| Formula | Symmetry | System | Method | Formation energy [eV] |
|---|---|---|---|---|
| MgCdSSe | Cm | neutral Mg vacancy (next to 1 S and 3 Se), 36-atom cell, from the pure elements | DFT-PBEsol | 5.12 |
| AlAgLa$_4$ | P4/mmm, No. 123 | Al$_{La}^{×}$ center (next to 4 Ag, 1 Al and 9 La), 24-atom host supercell, chemical potentials taken from the elemental phases | PET-OMat-S (machine-learned potential) | 0.04 |
| Sn$_3$Ga$_3$Au$_4$ | P3m1, No. 156 | Au$_{Sn}^{×}$ center (site 1 of 3), 40-atom host supercell, chemical potentials taken from the elemental phases | MACE-MPA-0 (machine-learned potential) | 0.30 |
| TlAsTe2 | R3m | neutral As-on-Te antisite (site 1 of 2), 28-atom cell, from the pure elements | DFT (r2SCAN) | 0.76 |